Mg2CdZn3O6 (space group R3)
functional: GGA-PBE
effective mass of electrons: 0.21 m_0

trigonal Ga2TeSe (space group No. 156), two-dimensional structure, 3 monolayers
functional: LDA
remark: doubtful
conduction band minimum below the vacuum level: 4.2 eV

alpha-iron
functional: GGA-PBEsol
DOS near EF (about ±0.4 eV): 0.934 states/eV per atom
spin polarization near the Fermi level: 34.63 %
maximum atom-resolved spin moment: 2.090 Bohr magnetons
observed: ordered moment = 2.18 μB (for Fe, spin moment, 3d plus 4s, neutron diffraction)

trigonal TaWN2 (space group No. 156)
functional: LDA
DOS near EF (about ±0.4 eV): 0.626 states/eV per atom

WMoO6 (space group Pm), sheet, 2 layers
functional: GGA-PBE
remark: doubtful
conduction band minimum below the vacuum level: 7.1 eV

trigonal Nb2CN (space group No. 156), neutral vacancy on the C sublattice (V_C), cell size N_atoms = 36
functional: r²SCAN
DOS near EF (about ±0.4 eV): 0.510 states/eV per atom

zincblende cadmium telluride
functional: GGA-PBEsol
remark: doubtful
εs: 13
observed: static permittivity = 10.2 (zincblende, 300 K)

rhombohedral CdZnSeTe (space group No. 160)
functional: PET-OMAD-S (machine-learned potential)
average volume per atom: 28 Å3/atom

Zr3CN2 (space group P-1), O substituting for N (site 1 of 3), 1 in 8
functional: TPSS
DOS near EF (about ±0.4 eV): 0.283 states/eV per atom

tetragonal CuBiOTe (space group No. 129), Te-site Sb (Sb_Te), 1-in-8 replacement
functional: SCAN
remark: doubtful: it includes the strain energy of another functional's geometry
substitutional energy: 0.6 eV

pyrite-type iridium ditelluride(001) surface, d_slab = 9.8 Å
functional: GGA-PBE
mean nearest-neighbor separation: 2.634 Å
film thickness (nucleus to nucleus): 8.283 Å
separation of the closest pair of atoms: 2.588 Å

alpha-potassium bifluoride(100) surface, d_slab = 10.9 Å
functional: GGA-PBE
remark: doubtful: it includes the strain energy of another functional's geometry
surface energy σ: 0.3 J/m^2